{"formula": "monoclinic Ba₂HO₆Ru", "sg": "Cm, monoclinic", "xc": "r²SCAN", "conduction-band effective mass [m0]": 4.10}
{"formula": "monoclinic B₂MoO₆", "sg": "C2, monoclinic", "xc": "r²SCAN", "conduction-band effective mass [m0]": 4.00}